First-principles data

Crystal	Space group	Case	Functional	Remark	Result
MnFePdNi5	Immm	(010) plane strained biaxially by +2.4%	MACE-MPA-0 (machine-learned potential)	-	volume per atom 12.4 Å³/atom
SnSi3Ge4	P-4m2	uniaxial strain ε = -1.6% along [001]	PBE	-	calculated lowest direct band-gap energy E_dir 0.296 eV
orthorhombic nickel germanide	Pnma	-	PBEsol	-	first-shell Ni bond distance (max.) 2.775 Å
NbWReS6	-	2D form, +0.5% in-plane uniaxial strain perpendicular to the shortest lattice vector	HSE06@PBE	-	calculated lowest direct band-gap energy E_dir 1.877 eV
Hf2GeTiO8	Pm	-	PBEsol	-	enthalpy of formation -2.90 eV/atom
PbGeTi2O6	P4/mmm	-	PBEsol	-	enthalpy of formation -2.22 eV/atom
Li2In2SeS3	C2	-	PET-MAD-S 1.6 (machine-learned potential)	-	incompressibility 39 GPa
zinc-blende cadmium telluride	-	+3% equibiaxial strain in (111), other strain components zero	r2SCAN	-	E_strained − E_unstrained 16.26 meV/atom; ⟨σ∥⟩ (tension positive) 2.478 GPa
Ti3VO8	C2/m	-	MACE-MPA-0 (machine-learned potential)	-	incompressibility 198 GPa
YGaN2	R-3m	-	TPSS	-	volume per atom 12.1 Å³/atom
Al4PSb3	Pmm2	+1% biaxial strain in the (001) plane	PET-OMat-S (machine-learned potential)	without LO-TO splitting	highest-frequency Γ mode without LO–TO splitting 380 cm⁻¹
AgCuCl2	P-4m2	-	PBE+D3	doubtful: it relaxed to a cell whose proportions differ from the given one's by over 8%	enthalpy of formation -0.36 eV/atom